AlN(10$\bar{1}$0) (clean surface), surface N atom (bonded to 4 Al; 0.1 Å below the adsorbate-free surface's top heavy atom) beside reacted MoF6 (split into F4Mo (on Al and N) and 2 × F (on Al)), surface concentration Γ = 1.08 nm⁻² | PBEsol ΔSCF on r2SCAN+rVV10 geometries (remark: its lab check passed, but had no case like this; other products may be lower) | core-level N 1s binding energy (from the vacuum level of the adsorbate-free surface, calibrated to one measured line) 401.19 eV | core-level N 1s binding-energy shift (relative to the substrate's own line) -0.16 eV
bare β-Si$_{3}$N$_{4}$ (0001) surface, surface N atom (bonded to 3 Si, and to Al of the adsorbate; 1.5 Å below the adsorbate-free surface's top heavy atom) beside the adsorbed product of the step AlMe2(OiPr) → AlMe(OiPr)* + Me*, surface concentration Γ = 0.67 nm⁻² | PBEsol ΔSCF on r2SCAN+rVV10 geometries (remark: its lab check passed, but had no case like this; the surface is metastable, as it has a lower form; the product may have lower forms) | core-level N 1s binding energy (from the vacuum level of the adsorbate-free surface, calibrated to one measured line) 403.05 eV | core-level N 1s binding-energy shift (relative to the substrate's own line) 0.24 eV